gas-phase reaction HfCp(NMe2)3 + HF → HfF(NMe2)3 + CpH / transition-state theory on ωB97M(2)//PBE0-D3(BJ) (remark: not checked against measurements; the barrier from the reactants' complex may be much higher) / log10 of the pseudo-first-order rate coefficient (s⁻¹) at 200 °C under 100 Pa of the co-reactant -2.6 / log10 of the pseudo-first-order rate coefficient (s⁻¹) at 300 °C under 100 Pa of the co-reactant -1.8 / log10 of the pseudo-first-order rate coefficient (s⁻¹) at 400 °C under 100 Pa of the co-reactant -1.2
the reaction RuO3(OH)* + H* → RuO3* + H2O* on Ru(10-11) / harmonic transition-state theory on r2SCAN+rVV10//rev-vdW-DF2 (remark: the same calculation in rev-vdW-DF2 missed its lab check on barriers; a bond is so stretched that an adsorbate may be little more than its pieces; the saddle is only one stage's, and another may be higher; the barrier may be far too high, as the path may not begin at the reactant's lowest pose; the path may not begin at the reactant's pose; DFT didn't follow the whole path) / 200 °C forward rate constant per site at unit coverages, log10(k/s⁻¹) -0.3 / 300 °C forward rate constant per site at unit coverages, log10(k/s⁻¹) 2.0 / 400 °C forward rate constant per site at unit coverages, log10(k/s⁻¹) 3.7
a-HfO$_{2}$ (6.7 OH/nm²), inhibitor layer of iodoethane (bound by EtI → C2H5* + I*), in-plane cell area 1.19 nm² / rev-vdW-DF2//r2SCAN+rVV10 (remark: r2SCAN+rVV10 missed its lab check on layers' densities and losses; one patch of a glass that a learned potential made) / saturation density of molecules, until sites are exhausted or further molecules bind over 0.5 eV more weakly than the first 1.7 molecules per nm²
the gas-phase dissociation AlMe2(CH2tBu)⁺ → AlMe(CH2tBu)⁺ + CH3 / ωB97M-V//ωB97X-D3(BJ) (remark: not checked against measurements) / reaction energy for dissociation at 0 K 1.03 eV